First-principles data

[r2SCAN] TlZrF5 (space group P21/c, No. 14): nearest neighbours (Zr–F) = 2.01 Å, nearest neighbours (Tl–F) = 2.69 Å
[r2SCAN] BaAu10Bi (space group Pmmm, No. 47): unscreened plasma energy of free electrons = 3.95 eV, least unscreened plasma energy over polarisations = 3.50 eV, plasmonic quality −ε1/ε2 at 633 nm = 0.42, sunlight absorbed by an opaque piece = 38 %, daylight through a 10 nm film = 30 %, width of hyperbolic range = 0.00 eV
[r2SCAN] ordered ScIn1.5Ga1.5 (space group Pmmm, No. 47): mean Bader basin volume (Sc) = 12.3 Å³, mean Bader basin volume (In) = 23.5 Å³, mean Bader basin volume (Ga) = 21.3 Å³
[r2SCAN+rVV10] ScIrCl6 (space group C2, No. 5): electron mass within layers = 5.5 m_e, electron density of states mass = 12 m_e, effective density of conduction states at 300 K = 9.9e+20 per cm³, distance to the next conduction band = 0.05 eV, hole mass = 3.0 m_e, hole mass within layers = 3.4 m_e